Formula  Space group  System  Functional  Remark  Result
wurtzite cadmium telluride(11-20)  No. 186  9.3 Å film  PET-OMat-S (machine-learned potential)  -  surface energy σ 0.2 J/m^2
Ga3NSb2(100)  No. 119  7.8 Å film  DFT-r2SCAN  -  vacuum work function 4.4 eV
Al2Cu  -  (110) film, about 12 Å thick, with Sn for the outermost Al  DFT-PBE  -  calculated Eg 0.0 eV
rock-salt scandium nitride(110)  -  4.7 Å film  DFT (LDA)  doubtful: it includes the strain energy of another functional's geometry  surface energy σ 3.4 J/m^2